Formula & Space group & System & Functional & Remark & E_f [eV] \\
\hline
W₂CrSe₄Te₂ & P3m1 & neutral Te-on-W antisite defect (TeW) (site 2 of 2), 36-atom cell, from the pure elements & optB88-vdW & doubtful: it includes the strain energy of another functional's geometry & 5.44 \\
ordered GaP₀.₆₂₅As₀.₃₇₅ & R3m & neutral As-on-Ga antisite defect (AsGa) (site 2 of 8), 48-atom cell, from the pure elements & SevenNet-0 (machine-learned potential) & - & 1.25 \\
Y₁₀Ga₃Sb₃ & P6̄2m & neutral H interstitial defect (Hᵢ), 32-atom cell, from the pure elements & mBEEF & doubtful: it includes the strain energy of another functional's geometry & -0.78 \\
In₅Ga₂As₂Sb₅ & R3m & neutral Sb-site vacancy (VSb) (site 3 of 5), 42-atom cell, from the pure elements & GGA-PBEsol & doubtful: it relaxed to a cell whose proportions differ from the given one's by over 8% & 1.85 \\
Mn₂FePd₃Ni₆ & Amm2 & neutral Mn-site vacancy (VMn) (next to 7 Ni and 5 Pd), 24-atom cell, from the pure elements & r²SCAN & - & 2.46 \\
Hf₂WCr₃ & R3̄m & neutral Cr-site vacancy (VCr), 24-atom cell, from the pure elements & HSE & doubtful: it includes the strain energy of another functional's geometry & 3.14 \\
WSeTe & Pmmn & neutral Se-site vacancy (VSe), 24-atom cell, from the pure elements & MACE-MPA-0 (machine-learned potential) & doubtful: it includes the strain energy of another functional's geometry & 2.45 \\
Zr3GeSi & C2/m & neutral Zr vacancy (next to 4 Ge and 2 Si), 30-atom cell, from the pure elements & r²SCAN & - & 4.00 \\
Ta2CN & P-3m1 & neutral Ta vacancy (next to 3 C and 3 N), 32-atom cell, from the pure elements & HSE & doubtful: it includes the strain energy of another functional's geometry & 3.53 \\
TiCu₂Al & P4mm & neutral Al-site vacancy (VAl) (site 1 of 3), 48-atom cell, from the pure elements & GGA-PBEsol & doubtful & 2.16 \\
Mg₃Cd₂HgTe₆ & P3m1 & neutral Cd-on-Mg antisite defect (CdMg) (site 3 of 3), 48-atom cell, from the pure elements & HSE & doubtful: it includes the strain energy of another functional's geometry & 0.89 \\
SnGe₃S₂Se₂ & Cm & neutral Ge-on-Sn antisite defect (GeSn) (3-fold site), 32-atom cell, from the pure elements & rVV10 & - & 0.45 \\
Hf2Zr3C2N3 & Cm & neutral N vacancy (site 3 of 3), 30-atom cell, from the pure elements & GGA-PBEsol & - & 3.09 \\
Sr4MoVO8 & Cmmm & neutral O vacancy (next to 1 Mo), 28-atom cell, from the pure elements & r²SCAN & - & 5.95 \\
YMn2Al2C & P4/mmm & neutral Mn-on-Al antisite, 24-atom cell, from the pure elements & LDA & doubtful: it includes the strain energy of another functional's geometry & 1.94 \\
MgMoRh₂ & P4/mmm & neutral Mg-on-Mo antisite defect (MgMo), 32-atom cell, from the pure elements & PET-OMat-S (machine-learned potential) & - & 0.19 \\
Sn₂Si₉C & P3m1 & neutral Si-site vacancy (VSi) (site 1 of 9), 36-atom cell, from the pure elements & r²SCAN & doubtful: a label or description may not fit the structure that was computed & 1.11 \\
Si₈C₇Ge & Amm2 & neutral C-site vacancy (VC) (site 4 of 4), 32-atom cell, from the pure elements & GGA-PBEsol & - & 2.12 \\
Au₁₂CuIn₃ & Amm2 & neutral In-site vacancy (VIn) (site 2 of 2), 32-atom cell, from the pure elements & vdW-DF3-opt1 & doubtful: it includes the strain energy of another functional's geometry & 1.29 \\
HfZr₂Pt₄Sb₄ & I4̄2m & neutral interstitial Hf (Hfᵢ), 33-atom cell, from the pure elements & GGA-PBEsol & - & 0.68 \\
Ca2TiPt3Si4 & P-4m2 & neutral Ca vacancy, 30-atom cell, from the pure elements & SevenNet-0 (machine-learned potential) & - & 2.89 \\
In₃GaAl₃P₇ & Cm & neutral In-on-Al antisite defect (InAl) (site 2 of 3), 42-atom cell, from the pure elements & SOGGA & doubtful: it includes the strain energy of another functional's geometry & 0.49 \\
ordered Ge₀.₅₆₂₅Si₀.₄₃₇₅ & R3m & neutral Ge-site vacancy (VGe) (site 5 of 9), 48-atom cell, Ge-rich & r2SCAN+rVV10 & doubtful & 2.69 \\
Al₅Sb₃Te₃ & Pmm2 & neutral Al-site vacancy (VAl) (next to 4 Sb), 44-atom cell, from the pure elements & PBEsol+D3(BJ) & doubtful: it includes the strain energy of another functional's geometry & 2.49 \\
ZrVO4 & P2/c & neutral H interstitial, 24-atom cell, from the pure elements & HSE & doubtful: it includes the strain energy of another functional's geometry & 0.14 \\
phenacite-type Zn₂GeO₄ & - & neutral O-site vacancy (VO) (site 2 of 4), 42-atom cell, from the pure elements & GGA-PBEsol & - & 3.79 \\
SnSi₃C₂Ge₂ & P3m1 & neutral Si-site vacancy (VSi) (site 6 of 6), 48-atom cell, from the pure elements & r²SCAN & - & 1.87 \\
SrMg₂Zn₉ & C2/m & neutral Zn-site vacancy (VZn) (site 2 of 3), 36-atom cell, from the pure elements & vdW-DF2 & doubtful: it includes the strain energy of another functional's geometry & -0.11 \\
Ti2TaSn & P4/mmm & neutral Ta-on-Ti antisite, 32-atom cell, from the pure elements & GGA-PBEsol & - & 0.38 \\
NiCo2Te4 & I41/amd & neutral Ni-on-Co antisite, 28-atom cell, from the pure elements & HSE & doubtful: it includes the strain energy of another functional's geometry & -0.46 \\
InMn₂GaO₆ & R3 & neutral In-on-Mn antisite defect (InMn) (site 1 of 2), 40-atom cell, from the pure elements & GGA-PBEsol & - & 0.75 \\
In₅GaAl₂As₈ & Pm & neutral interstitial In (Inᵢ), 32-atom cell, from the pure elements & r²SCAN & doubtful & 2.51 \\